Calculated properties

* Br6 Se1 Tl2(213) surface (space group I4/m): r2SCAN surface energy per unit area 0.09 J/m²